DFT results

hybrid DFT (HSE06) run on an O vacancy near the interface of Al2O3 on GaN(0001), 3.6 Å into the amorphous Al2O3 from interface 1, the Ga face, (0001), of GaN against Al2O3, at a site bonded to 3 Al (remark: one site in one model) finished: net spin moment (charge state +2) = 0.00 μB, shortest distance across the vacancy, Al-Al (charge state +2) = 3.50 Å
r²SCAN+rVV10 run on one H2 molecule on free-standing monolayer h-BN with a single N vacancy, the relaxed defect's two sides differ, and one is called the upper, dissociated and chemisorbed (remark: one such state, which may not be the lowest) finished: net spin moment = 1 μB